Computed values

With r²SCAN+rVV10, we obtain for the Ta₂O₅(111)/Pt(111) interface (remark: this method failed a lab check: a work of adhesion's change between two substrates) a work of separation of 1.02 J/m², a work of adhesion (at most twice the metal's surface energy) of 1.02 J/m² and a contact angle of 121 degrees.
Calculations on orthorhombic YF₃(010) grown on bcc W(110) with r²SCAN+rVV10 (remark: this method missed its lab check) yield a static permittivity of the film's bulk crystal along the normal of 8.93 and an electronic permittivity of the film's bulk crystal along the normal of 2.59.